Q: What does r2SCAN+rVV10 give for a shorted capacitor of wurtzite Al0.67Sc0.33N (0001) on Ti-ended TiN(111) and under Ru(0001) (8 cation planes thick, ordered alloy with zigzag chains of the rarer cation, rock-salt TiN and hcp Ru strained to fit the film, abrupt single-domain model, polarized toward the top interface) (remark: the same calculation in HSE06 missed its lab check; the bottom electrode is strained by up to 5.6%)?
A: The electron injection barrier at the electrode from which the polarization points away is 0.69 eV, the conduction-band offset from the electrode Fermi level (P toward the interface) is 1.63 eV, the E_F − E_V at the interface that the polarisation points away from is 2.67 eV and the E_F − E_V at the interface that the polarisation points towards is 1.73 eV.

Q: What does PBEsol in Quantum ESPRESSO on r2SCAN+rVV10 geometries give for a shorted capacitor of wurtzite Al0.67Sc0.33N (0001) between Hf(0001) electrodes (8 cation planes thick, ordered alloy with zigzag chains of the rarer cation, hcp Hf strained to fit the film, single domain) (remark: the same calculation in HSE06 missed its lab check; an interface reacted; a band edge is near the Fermi level in r2SCAN+rVV10, so carriers may spill into the film)?
A: The electron injection barrier at the electrode from which the polarization points away is -0.01 eV, the conduction-band offset from the electrode Fermi level (P toward the interface) is 0.67 eV, the E_F − E_V at the interface that the polarisation points away from is 2.73 eV and the E_F − E_V at the interface that the polarisation points towards is 2.05 eV.

Q: What does self-consistent HSE06 on r2SCAN+rVV10 geometries give for the Re(0001)/w-Al₀.₆₇Sc₀.₃₃N(0001)/Re(0001) junction in short circuit (single-domain film 8 cation planes thick, atomically sharp interfaces, less abundant cation ordered in zigzag chains, hexagonal close-packed rhenium strained to match the film) (remark: the same calculation in HSE06 missed its lab check; a hybrid is unreliable in the metal)?
A: The electron injection barrier at the electrode from which the polarization points away is 1.64 eV, the conduction-band offset from the electrode Fermi level (P toward the interface) is 1.66 eV, the E_F − E_V at the interface that the polarisation points away from is 2.60 eV and the E_F − E_V at the interface that the polarisation points towards is 2.58 eV.

Q: What does RPBE on r2SCAN+rVV10 geometries give for a shorted capacitor of polar (Pca21) Hf0.5Zr0.5O2 (001) between Ti-ended TiN(111) electrodes (6 cation planes thick, ordered alloy, rock-salt TiN strained to fit the film, abrupt single-domain model, polarization counted from cubic fluorite) (remark: the same calculation in HSE06 missed its lab check; the film is so thin that its interfaces distort its middle; the film became distorted at an interface)?
A: The electron injection barrier at the electrode from which the polarization points away is 0.69 eV, the conduction-band offset from the electrode Fermi level (P toward the interface) is 0.38 eV, the E_F − E_V at the interface that the polarisation points away from is 3.37 eV and the E_F − E_V at the interface that the polarisation points towards is 3.69 eV.

Q: What does spin-polarized r2SCAN+rVV10 on geometries relaxed without spin give for a ferroelectric Pca2_1 Hf₀.₅Zr₀.₅O₂(001) film sandwiched between W(110) electrodes under short-circuit conditions (8 cation planes thick, ordered alloy, bcc W strained to fit the film, abrupt single-domain model, polarization counted from cubic fluorite, with W in place of all the outermost cations and 1 O added for each outermost cation at its top interface, polarized toward the top interface) (remark: the same calculation in HSE06 missed its lab check)?
A: The electron injection barrier at the electrode from which the polarization points away is 1.59 eV, the conduction-band offset from the electrode Fermi level (P toward the interface) is 1.38 eV, the E_F − E_V at the interface that the polarisation points away from is 3.03 eV and the E_F − E_V at the interface that the polarisation points towards is 3.24 eV.

Q: What does PBEsol with a finer k-mesh on r2SCAN+rVV10 geometries give for tetragonal (P4mm) BaTiO₃(001) sandwiched between SrO-terminated SrRuO₃(001) electrodes under short-circuit conditions (17 cation planes thick, ending in TiO2, cubic perovskite SrRuO3 strained to fit the film, abrupt single-domain model, with Al in place of all the outermost cations at its top interface, polarized toward the top interface) (remark: the same calculation in HSE06 missed its lab check; sensitive to spin)?
A: The electron injection barrier at the electrode from which the polarization points away is 0.99 eV, the conduction-band offset from the electrode Fermi level (P toward the interface) is 0.97 eV, the E_F − E_V at the interface that the polarisation points away from is 0.84 eV and the E_F − E_V at the interface that the polarisation points towards is 0.85 eV.

Q: What does TASK on r2SCAN+rVV10 geometries give for a shorted capacitor of polar (Pca21) Hf0.5Zr0.5O2 (001) between TaN(110) electrodes (8 cation planes thick, ordered alloy, rock-salt TaN strained to fit the film, abrupt single-domain model, polarization counted from cubic fluorite) (remark: the same calculation in HSE06 missed its lab check)?
A: The electron injection barrier at the electrode from which the polarization points away is 1.90 eV, the conduction-band offset from the electrode Fermi level (P toward the interface) is 1.18 eV, the E_F − E_V at the interface that the polarisation points away from is 3.43 eV and the E_F − E_V at the interface that the polarisation points towards is 4.14 eV.

Task: estimate the PBEsol with a finer k-mesh on r2SCAN+rVV10 geometries result for (0001)-oriented wurtzite AlN between short-circuited carbon-terminated TiC(111) electrodes (8 cation layers, mismatch taken up by straining the rock-salt TiC, abrupt interfaces, no domain walls) (remark: the same calculation in HSE06 missed its lab check).
Answer: electron injection barrier at the electrode from which the polarization points away 1.04 eV, conduction-band offset from the electrode Fermi level (P toward the interface) 3.44 eV, E_F − E_V at the interface that the polarisation points away from 3.25 eV and E_F − E_V at the interface that the polarisation points towards 0.85 eV

Q: What does PBEsol on r2SCAN+rVV10 geometries give for a shorted capacitor of polar (Pca21) Hf0.5Zr0.5O2 (001) between B-ended ZrB2(0001) electrodes (8 cation planes thick, ordered alloy, AlB2-type ZrB2 strained to fit the film, abrupt single-domain model, polarization counted from cubic fluorite) (remark: the same calculation in HSE06 missed its lab check)?
A: The electron injection barrier at the electrode from which the polarization points away is 1.72 eV, the conduction-band offset from the electrode Fermi level (P toward the interface) is 2.07 eV, the E_F − E_V at the interface that the polarisation points away from is 2.37 eV and the E_F − E_V at the interface that the polarisation points towards is 2.02 eV.

Task: estimate the LDA on r2SCAN+rVV10 geometries result for a T-phase (P4mm) BaTiO₃ (001) layer between two grounded Al (001) contacts (17 cation planes thick, ending in TiO2, fcc Al strained to fit the film, abrupt single-domain model) (remark: the same calculation in HSE06 missed its lab check; carriers spilled into the film in r2SCAN+rVV10, so barriers and fields reflect a pinned band edge, not the interface).
Answer: electron injection barrier at the electrode from which the polarization points away -0.25 eV, conduction-band offset from the electrode Fermi level (P toward the interface) -0.23 eV, E_F − E_V at the interface that the polarisation points away from 2.01 eV and E_F − E_V at the interface that the polarisation points towards 2.00 eV

Q: What does PBEsol with a finer k-mesh on r2SCAN+rVV10 geometries give for a shorted capacitor of tetragonal (P4mm) PbZr0.5Ti0.5O3 (001) between Al(001) electrodes (17 cation planes thick, ending in PbO, ordered alloy, fcc Al strained to fit the film, abrupt single-domain model) (remark: the same calculation in HSE06 missed its lab check; an electrode reconstructed)?
A: The electron injection barrier at the electrode from which the polarization points away is 0.98 eV, the conduction-band offset from the electrode Fermi level (P toward the interface) is 0.35 eV, the E_F − E_V at the interface that the polarisation points away from is 1.42 eV and the E_F − E_V at the interface that the polarisation points towards is 2.05 eV.

Task: estimate the RPBE on r2SCAN+rVV10 geometries result for a shorted capacitor of wurtzite Al0.67Sc0.33N (0001) between Mo(110) electrodes (8 cation planes thick, ordered alloy with zigzag chains of the rarer cation, bcc Mo strained to fit the film, abrupt single-domain model, with 2/3 N added for each outermost cation at its top interface, polarized toward the top interface) (remark: the same calculation in HSE06 missed its lab check).
Answer: electron injection barrier at the electrode from which the polarization points away 0.92 eV, conduction-band offset from the electrode Fermi level (P toward the interface) 1.46 eV, E_F − E_V at the interface that the polarisation points away from 2.10 eV and E_F − E_V at the interface that the polarisation points towards 1.56 eV

Task: estimate the RPBE on r2SCAN+rVV10 geometries result for a slab of Pca2_1 Hf₀.₅Zr₀.₅O₂(111) in contact on both sides with the N face of short-circuited VN(111) electrodes (6-cation-layer ordered-alloy film, NaCl-type VN coherently strained to it, single domain, atomically abrupt interfaces, cubic fluorite as the polarization reference) (remark: the same calculation in HSE06 missed its lab check; the electrode is strained by up to 6.9%; an electrode reconstructed).
Answer: electron injection barrier at the electrode from which the polarization points away 1.45 eV, conduction-band offset from the electrode Fermi level (P toward the interface) 1.34 eV, E_F − E_V at the interface that the polarisation points away from 2.67 eV and E_F − E_V at the interface that the polarisation points towards 2.79 eV

Task: estimate the PBEsol on r2SCAN+rVV10 geometries result for a short-circuited NbN(111)/HfO₂(001)/NbN(111) capacitor with a polar Pca2_1 film and N-terminated electrodes (8 cation layers thick, NbN (NaCl structure) strained to the film's in-plane lattice, single-domain state, abrupt interfaces, polarization zero at cubic fluorite) (remark: the same calculation in HSE06 missed its lab check; an electrode reconstructed).
Answer: electron injection barrier at the electrode from which the polarization points away 2.78 eV, conduction-band offset from the electrode Fermi level (P toward the interface) 3.69 eV, E_F − E_V at the interface that the polarisation points away from 1.71 eV and E_F − E_V at the interface that the polarisation points towards 0.79 eV

Q: What does RPBE on r2SCAN+rVV10 geometries give for a ferroelectric Pca2_1 Hf₀.₅Zr₀.₅O₂(111) film sandwiched between Ru(0001) electrodes under short-circuit conditions (6 cation planes thick, ordered alloy, hcp Ru strained to fit the film, abrupt single-domain model, polarization counted from cubic fluorite, with Si in place of all the outermost cations at its top interface, polarized away from the top interface) (remark: the same calculation in HSE06 missed its lab check; the film became distorted at an interface)?
A: The electron injection barrier at the electrode from which the polarization points away is 1.49 eV, the conduction-band offset from the electrode Fermi level (P toward the interface) is 1.76 eV, the E_F − E_V at the interface that the polarisation points away from is 2.55 eV and the E_F − E_V at the interface that the polarisation points towards is 2.29 eV.

Task: estimate the r2SCAN+rVV10 result for a short-circuited TiB₂(0001)/HfO₂(001)/TiB₂(0001) capacitor with a polar Pca2_1 film and B-terminated electrodes (film: 8 cation layers, single domain, electrodes: AlB₂-type TiB₂ strained to film, interfaces: abrupt, polarization reference: cubic fluorite) (remark: the same calculation in HSE06 missed its lab check).
Answer: electron injection barrier at the electrode from which the polarization points away 2.46 eV, conduction-band offset from the electrode Fermi level (P toward the interface) 2.97 eV, E_F − E_V at the interface that the polarisation points away from 2.61 eV and E_F − E_V at the interface that the polarisation points towards 2.10 eV

Task: estimate the PBEsol with a finer k-mesh on r2SCAN+rVV10 geometries result for a shorted capacitor of monoclinic (P21/c) Hf0.5Zr0.5O2 (001) between Si-ended CoSi2(001) electrodes (8 cation planes thick, ordered alloy, clamped to the polar phase's lattice, twofold axis a along the polar phase's long axis, fluorite-type CoSi2 strained to fit the film, abrupt single-domain model) (remark: the same calculation in HSE06 missed its lab check; the electrode is strained by up to 5.1%).
Answer: electron injection barrier (average of top and bottom contacts) 0.57 eV and average p-type Schottky barrier height of the two interfaces 3.23 eV

Q: What does HSE06 band edges on the r2SCAN+rVV10 line-up give for a shorted capacitor of tetragonal (P4mm) PbTiO3 (001) between RuO2-ended SrRuO3(001) electrodes (17 cation planes thick, ending in PbO, at -3% biaxial strain, cubic perovskite SrRuO3 strained to fit the film, abrupt single-domain model) (remark: this method missed its lab check; sensitive to spin; carriers spilled into the film in r2SCAN+rVV10, so barriers and fields reflect a pinned band edge, not the interface)?
A: The electron injection barrier at the electrode from which the polarization points away is 2.26 eV, the conduction-band offset from the electrode Fermi level (P toward the interface) is 0.24 eV, the E_F − E_V at the interface that the polarisation points away from is 0.72 eV and the E_F − E_V at the interface that the polarisation points towards is 2.74 eV.

Task: estimate the TASK on r2SCAN+rVV10 geometries result for a shorted capacitor of polar (Pca21) ZrO2 (111) between Mo(111) electrodes (6 cation planes thick, bcc Mo strained to fit the film, abrupt single-domain model, polarization counted from cubic fluorite) (remark: the same calculation in HSE06 missed its lab check; the electrode is strained by up to 6.8%).
Answer: electron injection barrier at the electrode from which the polarization points away 0.95 eV, conduction-band offset from the electrode Fermi level (P toward the interface) 1.36 eV, E_F − E_V at the interface that the polarisation points away from 4.16 eV and E_F − E_V at the interface that the polarisation points towards 3.75 eV

Q: What does HSE06 band edges on the r2SCAN+rVV10 line-up give for a ferroelectric Pca2_1 Hf₀.₅Zr₀.₅O₂(001) film sandwiched between Mo(110) electrodes under short-circuit conditions (8 cation planes thick, ordered alloy, bcc Mo strained to fit the film, abrupt single-domain model, polarization counted from cubic fluorite, with 1 O removed for each outermost cation at its top interface, polarized toward the top interface) (remark: this method missed its lab check)?
A: The electron injection barrier at the electrode from which the polarization points away is 1.86 eV, the conduction-band offset from the electrode Fermi level (P toward the interface) is 0.85 eV, the E_F − E_V at the interface that the polarisation points away from is 3.87 eV and the E_F − E_V at the interface that the polarisation points towards is 4.88 eV.

Task: estimate the LDA on r2SCAN+rVV10 geometries result for a shorted capacitor of tetragonal (P4mm) KNbO3 (001) between Ru-ended RuAl(001) electrodes (17 cation planes thick, ending in KO, CsCl-type RuAl strained to fit the film, abrupt single-domain model) (remark: the same calculation in HSE06 missed its lab check; the electrode is strained by up to 5.8%; sensitive to the k-mesh; carriers spilled into the film in r2SCAN+rVV10, so barriers and fields reflect a pinned band edge, not the interface).
Answer: electron injection barrier at the electrode from which the polarization points away 0.01 eV, conduction-band offset from the electrode Fermi level (P toward the interface) -0.35 eV, E_F − E_V at the interface that the polarisation points away from 1.51 eV and E_F − E_V at the interface that the polarisation points towards 1.88 eV

Task: estimate the PBEsol with a finer k-mesh on r2SCAN+rVV10 geometries result for a wurtzite Al₀.₆₇Sc₀.₃₃N(0001) film sandwiched between two Pt(111) electrodes under short-circuit boundary conditions (monodomain ferroelectric 16 cation layers thick, fcc Pt strained to be commensurate with it, less abundant cation ordered into zigzag chains, sharp interfaces) (remark: the same calculation in HSE06 missed its lab check).
Answer: electron injection barrier at the electrode from which the polarization points away 1.53 eV, conduction-band offset from the electrode Fermi level (P toward the interface) 1.84 eV, E_F − E_V at the interface that the polarisation points away from 1.29 eV and E_F − E_V at the interface that the polarisation points towards 0.99 eV

Task: estimate the PBEsol on r2SCAN+rVV10 geometries result for a short-circuited MIM structure (insulator: wurtzite AlN(0001), electrodes: WSi₂(110)) (8 cation planes thick, tetragonal WSi2 strained to fit the film, abrupt single-domain model) (remark: the same calculation in HSE06 missed its lab check; an electrode reconstructed).
Answer: electron injection barrier at the electrode from which the polarization points away 2.20 eV, conduction-band offset from the electrode Fermi level (P toward the interface) 2.51 eV, E_F − E_V at the interface that the polarisation points away from 2.03 eV and E_F − E_V at the interface that the polarisation points towards 1.72 eV

Task: estimate the PBEsol in Quantum ESPRESSO on r2SCAN+rVV10 geometries result for (0001)-oriented wurtzite GaN between short-circuited nitrogen-terminated TiN(111) electrodes (8 cation layers, mismatch taken up by straining the rock-salt TiN, abrupt interfaces, no domain walls) (remark: the same calculation in HSE06 missed its lab check; the electrode is strained by up to 6.6%; an electrode reconstructed; sensitive to the k-mesh; in GaN, electron barriers came out too high and hole barriers too low).
Answer: electron injection barrier at the electrode from which the polarization points away 0.91 eV, conduction-band offset from the electrode Fermi level (P toward the interface) 0.81 eV, E_F − E_V at the interface that the polarisation points away from 1.04 eV and E_F − E_V at the interface that the polarisation points towards 1.15 eV